DFT (r2SCAN) gives ZnAlON [P3m1, No. 156] a heat of formation of -1.7 eV/atom.